MnBe (space group Pm-3m, #221), compare: mixture by DFT-LDA => volume in the local-density approximation 9.20 A^3/atom, formation energy in the local density approximation 0.046 eV atom⁻¹, largest magnetic moment on any atom from DFT-LDA 2.07 μB